DFT results

At the ωB97M-V//ωB97X-D3(BJ) level, gaseous WF5(OEt) (name: ethoxopentafluorotungsten) (remark: not checked against measurements) shows a vertical ionization potential of 12.24 eV, an electron affinity at the fixed neutral geometry of 2.00 eV, an EA (adiabatic) of 2.55 eV and an E(neutral) − E(anion) at the anion's equilibrium geometry of 3.18 eV.

According to HSE06 on r2SCAN+rVV10 geometries, the 180° domain wall on (100) in polar orthorhombic (Pca21) HfO2 (with the tetragonal pattern kept and the polar layers shifted by half a cell, at -3% biaxial strain across the polar axis) (remark: not checked against measurements) has a calculated electronic band gap (of a single domain, on the supercell's k-mesh) of 6.0 eV, a calculated electronic band gap (with the walls, on the supercell's k-mesh) of 6.0 eV, an E<sub>VBM</sub> − E<sub>VBM</sub>(single domain) of 0.07 eV and a conduction band edge relative to a single domain's of 0.02 eV.

According to r2SCAN+rVV10, a surface F atom (bonded to Al, and to Al of the adsorbate; 0.4 Å above the adsorbate-free surface's top heavy atom) beside intact adsorbed AlMe2Cl on amorphous Al2O3 with 7.2 F per nm² (coverage 0.90 per nm²) (remark: one small patch, and a learned potential made the glass; the surface is metastable, as it has a lower form; a bond of the surface opens) has a d_F-Al of 1.75 Å and a length of the F-Al bond to the adsorbed species of 1.84 Å.

According to r2SCAN ΔSCF on r2SCAN+rVV10 geometries, a surface Ru atom (bonded to 6 Al and 4 Ru, and to Cl of the adsorbate; level with the adsorbate-free surface's top heavy atom; one of 3 alike) beside reacted SnCl4 (split into Cl2Sn (on Ru) and 2 × Cl (on Al and Ru)) on bare RuAl (110) substrate (coverage 1.00 per nm²) (remark: its lab check passed, but had no case like this; its calibration, in a metal, may not carry over; other products may be lower) has a Ru 3d5/2 BE (vs. E<sub>F</sub>, one-point calibration to experiment) of 278.64 eV.

At the r2SCAN+rVV10 level, an isolated Mo adatom on 1 ML pseudomorphic Ag/Mo(110) (remark: the clean slab's structure differs between functionals; the added element's arrangement is assumed) shows a shortest adatom–Ag bond length at the saddle point of the hop with the lowest activation energy of 2.75 Å, a vertical distance above the clean surface's outermost atom at the saddle of the minimum-barrier hop of 2.27 Å, a Bader charge at the saddle point of the lowest-barrier hop of 0.36 e and a size of the adatom's Hirshfeld spin moment at the activated state of the easiest hop of 4.60 μ_B.

According to ωB97M-V//r2SCAN+rVV10 with a CCSD(T) cluster correction, the etch step (*Ge)2(*SiH)SiF + HF(g) → (*Ge)(*SiH)SiF2 + *GeH (HF breaking the Si-Ge back bond; Ge in place of two of the site's Si neighbours) on Si(100)-(2×1):H with one H on each dimer atom (1.18 nm² cell) (remark: r2SCAN+rVV10 missed its lab check on barriers) has an E(TS) − E(adsorbed state) of 1.78 eV, an energy of the transition state relative to the isolated reactants of 1.45 eV and an energy barrier for the back reaction of 2.09 eV.

At the ωB97M-V//ωB97X-D3(BJ) level, gaseous CoCl⁻ (anion of: cobalt monochloride) shows a multiplicity of the most stable spin state of 4.

According to ωB97X-D3(BJ), gaseous SnCl3(NHMe)⁺ (doublet, cation of: trichloro(methylamido)tin) (remark: the ion is at best metastable) has a Sn Hirshfeld charge of 0.69 e, a net charge on each Cl atom from Hirshfeld population analysis of -0.05 e, a Hirshfeld charge on the methylamido ligand of 0.47 e, a spin population (Hirshfeld) of the tin atom of 0.03, an unpaired spin population on each chlorine from Hirshfeld analysis of 0.00 and a Hirshfeld spin population on the methylamido ligand of 0.96.